Simulation summary

r2SCAN+D3(BJ)-ATM run on rhombohedral MoPd₄ (R-3m) finished: theoretical E_gap = 0.00 eV
HISS+SOC run on orthorhombic Br₃Cs (010) (Pnma), 13.1 Å slab finished: theoretical E_gap = 3.69 eV
HISS run on tetragonal CaRuY₂ (110) (P4/mmm), 7.2 Å slab finished: theoretical E_gap = 0.00 eV
DFT (PBEsol) run on FeCo4Ni2 (R3m), (11-20) surface, 6.1 Å film finished: theoretical E_gap = 0.00 eV